{"formula": "Ag3In", "sg": "I4/mmm, No. 139", "xc": "DFT (LDA)", "density of states within about 0.2 eV of the Fermi level [states/eV per atom]": 0.282, "mean Fermi velocity [10⁵ m/s]": 12.87}
{"formula": "NiAsS", "sg": "Pmn21", "xc": "DFT-PBEsol", "density of states within about 0.2 eV of the Fermi level [states/eV per atom]": 0.589, "shear modulus (Hill average) [GPa]": 57.02, "Young's modulus (Hill average) [GPa]": 149.3, "Drude plasma energy (mean over directions) [eV]": 4.162, "resistivity times mean free path, ρλ (mean over directions) [10⁻¹⁶ Ω m²]": 11.99, "Poisson's ratio (Hill average)": 0.309}
{"formula": "AuSnAs", "sg": "P3m1, No. 156", "xc": "DFT-PBEsol", "density of states within about 0.2 eV of the Fermi level [states/eV per atom]": 0.458, "shear modulus (Hill average) [GPa]": 24.39, "Young's modulus (Hill average) [GPa]": 66.57, "elastic constant C11 [GPa]": 105.2, "elastic constant C12 [GPa]": 57.33, "elastic constant C13 [GPa]": 77.90}
{"formula": "MoSi2-type Ti2Pd", "case": "-4.5% biaxial strain in the (100) plane, other dimensions held", "xc": "DFT-r2SCAN", "density of states within about 0.2 eV of the Fermi level [states/eV per atom]": 0.572, "mean Fermi velocity [10⁵ m/s]": 4.454, "energy relative to the unstrained cell [meV/atom]": 76.22, "mean in-plane stress, positive in tension [GPa]": -18.85}
{"formula": "Cu2SnGeP4", "sg": "I-4, No. 82", "xc": "DFT-PBEsol", "density of states within about 0.2 eV of the Fermi level [states/eV per atom]": 0.479, "shear modulus (Hill average) [GPa]": 19.92, "Young's modulus (Hill average) [GPa]": 55.55, "elastic constant C11 [GPa]": 97.68, "elastic constant C12 [GPa]": 86.55, "elastic constant C13 [GPa]": 76.97}
{"formula": "NbPd2Cu", "sg": "P4/mmm", "xc": "DFT-HSE06", "density of states within about 0.2 eV of the Fermi level [states/eV per atom]": 0.628, "spin polarisation near the Fermi level [%]": 88.39, "largest spin moment on one atom [μB]": 1.280}
{"formula": "Li", "sg": "Im-3m, No. 229", "case": "-2.4% uniaxial strain along [001]", "xc": "DFT-HSE06", "density of states within about 0.2 eV of the Fermi level [states/eV per atom]": 0.401, "mean Fermi velocity [10⁵ m/s]": 10.10, "energy relative to the unstrained cell [meV/atom]": -0.472, "uniaxial stress, positive in tension [GPa]": 0.031}
{"formula": "InNi2Si2", "sg": "I4/mmm", "xc": "DFT-PBEsol", "density of states within about 0.2 eV of the Fermi level [states/eV per atom]": 0.472, "elastic constant C11 [GPa]": 165.1, "elastic constant C12 [GPa]": 96.50, "elastic constant C13 [GPa]": 112.2, "elastic constant C33 [GPa]": 181.7, "elastic constant C44 [GPa]": -6.94}